Calculated properties

Gd₆FeCl₁₀ in P-1, no. 2 | r2SCAN+rVV10 | electron density-of-states effective mass: 12 mₑ | effective DOS Nc (T = 300 K): 1e+21 cm^-3 | energy distance to the next-lowest conduction band with the same spin orientation: 0.00 eV | hole eff. mass: 28 mₑ | mdh*: 12 mₑ | effective density of states at the valence band edge at 300 K: 1e+21 cm^-3
C₃₄H₂₂F₄ in P-1, no. 2 | r2SCAN+rVV10 | electron density-of-states effective mass: 1.9 mₑ | effective DOS Nc (T = 300 K): 6.7e+19 cm^-3 | energy difference between the first and second conduction bands: 0.53 eV | hole eff. mass: 1.6 mₑ | mdh*: 2.3 mₑ | effective density of states at the valence band edge at 300 K: 8.5e+19 cm^-3
Ca₇GeN₆ in Pbcn, no. 60 | DFT (r2SCAN) | electron density-of-states effective mass: 0.37 mₑ | effective DOS Nc (T = 300 K): 5.6e+18 cm^-3 | energy difference between the first and second conduction bands: 0.65 eV | hole eff. mass: 3.8 mₑ | mdh*: 5.5 mₑ | effective density of states at the valence band edge at 300 K: 3.3e+20 cm^-3
Cs₂Ag₂HgCl₆ in R-3m, no. 166 | r2SCAN+rVV10 | electron density-of-states effective mass: 0.25 mₑ | effective DOS Nc (T = 300 K): 3.2e+18 cm^-3 | energy difference between the first and second conduction bands: 2.88 eV | hole eff. mass: 1.8 mₑ | mdh*: 6.0 mₑ | effective density of states at the valence band edge at 300 K: 3.7e+20 cm^-3
PbVF7 in P-1 | r2SCAN+rVV10 | electron density-of-states effective mass: 22 mₑ | effective DOS Nc (T = 300 K): 2.6e+21 cm^-3 | energy difference between the first and second conduction bands: 0.00 eV | hole eff. mass: 5.2 mₑ | mdh*: 5.1 mₑ | effective density of states at the valence band edge at 300 K: 2.9e+20 cm^-3
C₂H₄Li₂N₂O₆S in P2₁/c, no. 14 | r2SCAN+rVV10 | electron density-of-states effective mass: 4.0 mₑ | effective DOS Nc (T = 300 K): 2e+20 cm^-3 | energy difference between the first and second conduction bands: 0.00 eV | hole eff. mass: 13 mₑ | mdh*: 14 mₑ | effective density of states at the valence band edge at 300 K: 1.3e+21 cm^-3
Cs₂SeS₄ in C2/m, no. 12 | r2SCAN+rVV10 | electron density-of-states effective mass: 0.71 mₑ | effective DOS Nc (T = 300 K): 1.5e+19 cm^-3 | energy difference between the first and second conduction bands: 0.39 eV | hole eff. mass: 0.96 mₑ | mdh*: 4.0 mₑ | effective density of states at the valence band edge at 300 K: 2e+20 cm^-3
ZnAu2O4 in I41/a | DFT (r2SCAN) | electron density-of-states effective mass: 4.8 mₑ | effective DOS Nc (T = 300 K): 2.7e+20 cm^-3 | energy difference between the first and second conduction bands: 0.25 eV | hole eff. mass: 0.86 mₑ | mdh*: 5.7 mₑ | effective density of states at the valence band edge at 300 K: 3.4e+20 cm^-3
LaNpN₂Te in Cmcm, no. 63 | DFT (r2SCAN) | electron density-of-states effective mass: 6.3 mₑ | effective DOS Nc (T = 300 K): 4e+20 cm^-3 | energy distance to the next-lowest conduction band with the same spin orientation: 0.00 eV | absolute energy difference between the majority- and minority-spin conduction band edges: 0.88 eV | hole eff. mass: 1.9 mₑ | mdh*: 3.0 mₑ
NaLiY₂Te₄ in P2/m, no. 10 | r2SCAN+rVV10 | electron density-of-states effective mass: 1.1 mₑ | effective DOS Nc (T = 300 K): 2.8e+19 cm^-3 | energy difference between the first and second conduction bands: 0.01 eV | hole eff. mass: 0.60 mₑ | mdh*: 1.1 mₑ | effective density of states at the valence band edge at 300 K: 2.8e+19 cm^-3
langasite-type Ba₃Ga₂Ge₄O₁₄ | DFT (r2SCAN) | electron density-of-states effective mass: 0.38 mₑ | effective DOS Nc (T = 300 K): 5.8e+18 cm^-3 | energy difference between the first and second conduction bands: 2.14 eV | hole eff. mass: 7.0 mₑ | mdh*: 7.9 mₑ | effective density of states at the valence band edge at 300 K: 5.6e+20 cm^-3
La2CoSnO6 in P21/c | r2SCAN+U | electron density-of-states effective mass: 27 mₑ | effective DOS Nc (T = 300 K): 3.5e+21 cm^-3 | energy distance to the next-lowest conduction band with the same spin orientation: 0.00 eV | hole eff. mass: 3.9 mₑ | mdh*: 3.8 mₑ | effective density of states at the valence band edge at 300 K: 1.9e+20 cm^-3